Computed values

- AlCu3Te4 (P-43m, #215), Ga substitutional on Al (GaAl), 1 in 4: r2SCAN+rVV10 ΔE_sub 0.63 eV
- CoIrRu2 (P-6m2, #187), (11-20) surface plane, 5.3 Å film: r2SCAN calculated band gap 0.00 eV
- Cd6MgSe3Te4 (R3m, #160), In substitutional on Cd (InCd) (site 5 of 6), 1 in 18: WC (remark: doubtful: the moment doesn't fit the electron count, so bands are partly filled on this k-mesh) calculated ε(lowest unoccupied) − ε(highest occupied) 0.000 eV
- KO6Ru2Sc (Imm2, #44): PBEsol+DMFT maximum dynamically screened moment of a d shell in the paramagnetic state 1.210 μB, maximum short-time (τ = 0) d-shell moment 1.881 μB, quasiparticle mass enhancement 1/Z 2.479
- IrRhW2 (P4/mmm, #123), (110) surface plane, 5.8 Å film: PET-OMat-S (machine-learned potential) surface energy 3.18 J m-2
- Rh3Zn2Al (Cmmm), (010) surface, 18.9 Å film: r2SCAN electronic DOS in a window of about ±0.2 eV centered on the Fermi energy 0.364 states/eV per atom
- CaV2O5 (P21/m), Pb substituting for V, 1 in 8: r2SCAN50 calculated largest energy gap near the Fermi level 3.795 eV, calculated ε(lowest unoccupied) − ε(highest occupied) 3.795 eV, total spin magnetic moment of the cell 3 μB, highest spin moment of any atom 1.043 μB
- BiHf2Ni2Sb (C2/m, #12): HSE06+D3(BJ) (remark: doubtful: it includes the strain energy of another functional's geometry) formation energy referenced to the Pmma phases of HfNiBi and HfNiSb -2.253 meV/atom
- Pb3S2Se (Cm, #8), neutral Se vacancy defect (VSe) (site 2 of 2), 36-atom cell, from the pure elements: r2SCAN (remark: doubtful) formation enthalpy 2.33 eV
- BaCuSr (P1, #1), Zn substitutional on Cu (ZnCu) (site 2 of 2), 1 in 12: PBEsol lattice parameter a 4.326 Å, cell length b 7.435 Å, unit cell dimension c 8.031 Å, ⟨d_NN⟩ (dopant site, 2-fold coordination) 2.467 Å, change in average atomic volume 0.230 %
- Al2TiV (I4/mmm, #139): r2SCAN calculated band gap 0.00 eV
- CoMnSe2 (P-4m2, #115): r2SCAN+rVV10 electronic DOS in a window of about ±0.2 eV centered on the Fermi energy 0.768 states/eV per atom, average band velocity magnitude at E_F 3.384 10⁵ m/s, spin polarisation near the Fermi level 1.45 %, highest spin moment of any atom 3.680 μB
- CsMo3Te3, thin film exposing the (10-10) face, about 9 Å thick, with K for the outermost Cs: PBEsol (remark: doubtful) electron work function 3.22 eV
- ScZr5N6 (C2/m), (010) surface, 9.6 Å film: HSE06 (remark: doubtful: it includes the strain energy of another functional's geometry) surface energy 2.97 J m-2
- Al3RuSc3Sn2 (P-62m, #189), (10-10) surface plane, 18.0 Å film: vdW-DF-cx calculated band gap 0.00 eV
- ordered Mg0.2Zn0.8Se (I-4, #82): PBEsol effective mass of electrons 0.11 m₀
- Al4Ni2RhRu (P4/mmm, #123), Co substitutional on Ru (CoRu), 1 in 4: HISS electronic DOS in a window of about ±0.4 eV centered on the Fermi energy 0.193 states/eV per atom, spin polarisation near the Fermi level 35.25 %, highest spin moment of any atom 1.629 μB
- BiCuHfS4 (Imma, #74), neutral Hf vacancy defect (VHf), 28-atom cell: DD-RSH-CAM (remark: doubtful: the moment doesn't fit the electron count, so bands are partly filled on this k-mesh) calculated largest energy gap near the Fermi level 0.951 eV, calculated ε(lowest unoccupied) − ε(highest occupied) 0.000 eV, total spin magnetic moment of the cell 2.5 μB, highest spin moment of any atom 0.820 μB
- LaRhNiSnSb (P4/nmm), neutral Rh-on-Sn antisite, 30-atom cell, from the pure elements: r2SCAN formation enthalpy 1.01 eV
- GeRb2Zn (Cmcm, #63): PET-OMAD-S+D3(BJ) (machine-learned potential) frequency of the lowest Γ-point optical mode (negative values denote imaginary frequencies) 52.00 cm^-1
- CGe9Si2 (P3m1, #156), Bi substitutional on Si (BiSi) (site 2 of 2), 1 in 6: PBEsol+D3(BJ) electronic DOS in a window of about ±0.4 eV centered on the Fermi energy 0.148 states/eV per atom
- Cl5Cs2Tl3 (C2/m, #12): HSE06 lattice parameter a 16.81 Å, cell length b 4.686 Å, unit cell dimension c 12.08 Å, density 4.544 g/cm3, mean nearest-neighbour distance 3.220 Å, conventional unit cell angle β 125.8 °
- CaCu2In (Pmma), (001) surface, 21.5 Å film: PBEsol electronic DOS in a window of about ±0.2 eV centered on the Fermi energy 0.519 states/eV per atom
- Sr2Nb2O7 (C2/m): SevenNet-0 (machine-learned potential) formation energy per atom -2.87 eV/atom
- copper germanium telluride (Cu2GeTe3) (Cm, #8): PBEsol lattice parameter a 7.247 Å, cell length b 12.56 Å, unit cell dimension c 4.274 Å
- Pd3In (Pmmn), (100) surface, 4.6 Å film: mBEEF electronic DOS in a window of about ±0.2 eV centered on the Fermi energy 0.556 states/eV per atom
- Ni2Rh5Ru (I4/mmm, #139), Ag substitutional on Ru (AgRu), 1 in 4: r2SCAN+rVV10 electronic DOS in a window of about ±0.4 eV centered on the Fermi energy 1.006 states/eV per atom, spin polarisation near the Fermi level -15.53 %, total spin magnetic moment of the cell 21.38 μB, highest spin moment of any atom 1.333 μB
- Bi2O6Sr (P-31m, #162): mBJ calculated largest energy gap near the Fermi level 2.775 eV, calculated ε(lowest unoccupied) − ε(highest occupied) 2.672 eV [experimental value: optical gap 2.0 eV (diffuse reflectance)]
- Cu8Ir (I4/mmm, #139), (100) surface plane, 7.6 Å film: optB86b-vdW electron work function 4.68 eV
- Sr2PtI (P21/m), (100) surface, 12.3 Å film: r2SCAN+SOC (remark: doubtful) electronic DOS in a window of about ±0.2 eV centered on the Fermi energy 0.368 states/eV per atom
- As5Co3La3Ni3P (P1, #1), middle pair: r2SCAN (remark: doubtful: the reference from which the result counts may be unsound) pair association energy (negative favors association) 0.164 eV
- Al3GeV12 (Pmmm, #47), neutral vanadium-on-Al antisite defect (site 2 of 2), 32-atom cell: HISS electronic DOS in a window of about ±0.4 eV centered on the Fermi energy 0.805 states/eV per atom